Formula & Symmetry & Theory & Remark & Formation energy from the elements [eV per atom] \\
\hline
CoZnSn & Ama2 & PBEsol & - & -0.07 \\
In$_3$Ga$_2$N$_5$ & R3m & r2SCAN+D4 & - & -0.29 \\
Sc$_2$Pt$_4$AlGe & Amm2 & MACE-MPA-0 (machine-learned potential) & - & -1.07 \\
ScAuZnIn & F$\bar{4}$3m & optB88-vdW & doubtful: it includes the strain energy of another functional's geometry & -0.47 \\
ScAg$_3$As$_2$O$_8$ & C2/m & PBEsol & - & -1.33 \\
Li$_3$CuCl$_4$ & R3m & MACE-MPA-0 (machine-learned potential) & - & -1.57 \\
Sc$_6$Zn$_2$Cd$_3$Si & Amm2 & HSE06 & - & -0.39 \\
Ga$_2$Te$_5$ (digallium pentatelluride) & I4/m & PET-OMat-S (machine-learned potential) & - & -0.25 \\
HfNb$_2$Sb & Cmcm & rev-vdW-DF2 & - & -0.27 \\
NiRu8 & I4/mmm & r2SCAN & - & 0.12 \\
MgCd$_4$Se$_2$Te$_3$ & R3m & PET-MAD-S 1.6 (machine-learned potential) & - & -0.74 \\
Sn$_3$Se$_4$ & C2/m & MS-B86bl & doubtful: it includes the strain energy of another functional's geometry & -0.30 \\
Cr$_3$Co$_5$ & Cmmm & optB88-vdW & doubtful: it includes the strain energy of another functional's geometry & 0.11 \\
Hf$_3$Ni$_2$Ge$_3$ & Cmcm & TM & doubtful: it includes the strain energy of another functional's geometry & -0.83 \\
In$_6$AlGa$_3$P$_{10}$ & Pm & SOGGA & - & -0.22 \\
MgAuIn & F-43m & r2SCAN+SOC & - & -0.48 \\
Cs$_2$BaI$_4$ & C2/m & PET-MAD-S 1.6 (machine-learned potential) & - & -2.05 \\
Sr$_2$Pt$_4$Si$_3$ & I$\bar{4}$m2 & PBEsol & - & -0.87 \\
LaNi$_2$GeN & Cmcm & HSE06 & doubtful: it includes the strain energy of another functional's geometry & -0.67 \\
Au5Cu3 & P4/mmm & r2SCAN+SOC & doubtful: it includes the strain energy of another functional's geometry & -0.06 \\
CuAl2-type In$_2$Cu & I4/mcm & r2SCAN+D3(BJ) & doubtful: it includes the strain energy of another functional's geometry & -0.03 \\
Rb$_2$WClI$_2$Br$_3$ & Fmm2 & HSE06 & doubtful: it includes the strain energy of another functional's geometry & -1.07 \\
CaRuGa$_2$ & Pnma & PBEsol & - & -0.44 \\
U$_2$Ni$_2$Sn & P4/mbm & PBEsol & - & -0.15 \\